DFT results

Hg1 Se1 Te1 Zn1 in P3m1, trigonal / PBE+D3(BJ) / Voigt–Reuss–Hill shear modulus: 13.58 GPa / Young's modulus E in the Hill approximation: 37.51 GPa / C11: 69.54 GPa / C12: 44.85 GPa / C13: 38.59 GPa / C33: 91.72 GPa
C6 Hf1 Nb1 Ta4 in Cmmm, orthorhombic / PET-OMat-S (machine-learned potential) / Voigt–Reuss–Hill shear modulus: 179.7 GPa / Young's modulus E in the Hill approximation: 447.5 GPa / highest Gamma-point phonon wavenumber of the calculated cell: 627.8 cm⁻¹ / ΔE_mix vs. I4/mmm Ta2NbC3 and I4/mmm Ta2HfC3: 0.291 meV/atom
Hg1 S1 Se1 Zn1 in P3m1, trigonal / PET-OMAD-S (machine-learned potential) / Voigt–Reuss–Hill shear modulus: 20.63 GPa / Young's modulus E in the Hill approximation: 55.35 GPa / C11: 79.63 GPa / C12: 43.91 GPa / C13: 41.60 GPa / C33: 117.0 GPa
Al2 As5 Ga2 In1 in R3m, rhombohedral / MACE-MPA-0 (machine-learned potential) / Voigt–Reuss–Hill shear modulus: 28.96 GPa / Young's modulus E in the Hill approximation: 75.85 GPa / C11: 114.0 GPa / C12: 46.39 GPa / C13: 37.68 GPa / C33: 126.5 GPa
C2 Ge3 Si3 Sn2 in R3m, rhombohedral / SevenNet-l3i5 (machine-learned potential) (remark: doubtful: it relaxed to a cell whose proportions differ from the given one's by over 8%) / Voigt–Reuss–Hill shear modulus: 21.43 GPa / Young's modulus E in the Hill approximation: 59.24 GPa / C11: 98.90 GPa / C12: 57.85 GPa / C13: 82.10 GPa / C33: 163.5 GPa
As1 Fe2 S2 Sb1 in Pc, monoclinic / MACE-MPA-0 (machine-learned potential) / Voigt–Reuss–Hill shear modulus: 89.45 GPa / Young's modulus E in the Hill approximation: 218.0 GPa / Poisson's ratio from the Hill-averaged bulk and shear moduli: 0.218 / aggregate compressional wave velocity VP: 6.105 km s⁻¹ / isotropic aggregate VS: 3.665 km s⁻¹ / Debye temperature from elastic constants: 484.3 K
YScTaNbO8 in P2 / MACE-MPA-0 (machine-learned potential) / Voigt–Reuss–Hill shear modulus: 46.76 GPa / Young's modulus E in the Hill approximation: 125.8 GPa / highest Gamma-point phonon wavenumber of the calculated cell: 783.0 cm⁻¹ / Poisson's ratio from the Hill-averaged bulk and shear moduli: 0.345 / aggregate compressional wave velocity VP: 5.806 km s⁻¹ / isotropic aggregate VS: 2.823 km s⁻¹
Bi1 Sb1 Se1 Te2 in R3m, rhombohedral / PBE+D3(BJ) / Voigt–Reuss–Hill shear modulus: 24.42 GPa / Young's modulus E in the Hill approximation: 60.54 GPa / C11: 82.58 GPa / C12: 19.95 GPa / C13: 26.12 GPa / C33: 47.76 GPa
Al1 Cu2 In1 O4 in C2/m, monoclinic / DFT-PBE / Voigt–Reuss–Hill shear modulus: 52.37 GPa / Young's modulus E in the Hill approximation: 139.8 GPa / Poisson's ratio from the Hill-averaged bulk and shear moduli: 0.335 / aggregate compressional wave velocity VP: 6.116 km s⁻¹ / isotropic aggregate VS: 3.049 km s⁻¹
Co5 Mo1 W2 in Cmmm, orthorhombic / MACE-MPA-0 (machine-learned potential) / Voigt–Reuss–Hill shear modulus: 105.4 GPa / Young's modulus E in the Hill approximation: 275.8 GPa / highest Gamma-point phonon wavenumber of the calculated cell: 239.4 cm⁻¹
Al1 As2 Ga2 P1 in P3m1, trigonal / PET-OMAD-S+D3(BJ) (machine-learned potential) / Voigt–Reuss–Hill shear modulus: 38.65 GPa / Young's modulus E in the Hill approximation: 99.05 GPa / C11: 136.1 GPa / C12: 49.72 GPa / C13: 41.16 GPa / C33: 143.4 GPa
Al2 Ga1 Lu4 O12 Sc1 in R3, rhombohedral / MACE-MPA-0 (machine-learned potential) / Voigt–Reuss–Hill shear modulus: 81.01 GPa / Young's modulus E in the Hill approximation: 211.2 GPa / C11: 313.6 GPa / C12: 147.3 GPa / C13: 113.5 GPa / C33: 252.6 GPa
Ge1 La4 Li4 Si5 in Cm, monoclinic / PET-MAD-S 1.6 (machine-learned potential) / Voigt–Reuss–Hill shear modulus: 40.52 GPa / Young's modulus E in the Hill approximation: 99.48 GPa / highest Gamma-point phonon wavenumber of the calculated cell: 433.8 cm⁻¹ / ΔE_mix vs. Cmcm Li2La2Ge3 and Cmcm Li2La2Si3: 8.809 meV/atom / Poisson's ratio from the Hill-averaged bulk and shear moduli: 0.227 / aggregate compressional wave velocity VP: 5.082 km s⁻¹
As2 Ga6 In1 Sb5 in R3m, rhombohedral / PET-MAD-S 1.6 (machine-learned potential) / Voigt–Reuss–Hill shear modulus: 29.55 GPa / Young's modulus E in the Hill approximation: 74.32 GPa / C11: 94.24 GPa / C12: 30.37 GPa / C13: 25.79 GPa / C33: 107.4 GPa
CdO in Fm-3m / CHGNet 0.3.0 (machine-learned potential) / Voigt–Reuss–Hill shear modulus: 33.87 GPa / Young's modulus E in the Hill approximation: 91.66 GPa / C11: 146.6 GPa / C12: 82.81 GPa / C44: 35.25 GPa / Poisson's ratio from the Hill-averaged bulk and shear moduli: 0.353
Al1 Cu2 In1 Se4 in I-4, tetragonal / DFT (LDA) / Voigt–Reuss–Hill shear modulus: 27.71 GPa / Young's modulus E in the Hill approximation: 73.75 GPa / Poisson's ratio from the Hill-averaged bulk and shear moduli: 0.331 / aggregate compressional wave velocity VP: 4.478 km s⁻¹ / isotropic aggregate VS: 2.252 km s⁻¹ / Debye temperature from elastic constants: 267.4 K